RPBE//rev-vdW-DF2 predicts that the reaction CH3CCH2* → CH3CCH* + H* on W(110) (remark: not checked against measurements) has a reaction energy with each species adsorbed separately of -1.44 eV.

ωB97X-D3(BJ) gives gaseous GeClBr3⁺ (doublet, cation of: tribromochlorogermane) a Ge partial atomic charge (Hirshfeld) of 0.42 e, a Cl partial atomic charge (Hirshfeld) of 0.02 e, a lowest Hirshfeld partial charge on any Br atom of 0.10 e, a max. Hirshfeld charge on one Br atom of 0.23 e, a Hirshfeld atomic spin population of germanium of 0.01 and a Hirshfeld atomic spin population of chlorine of 0.00.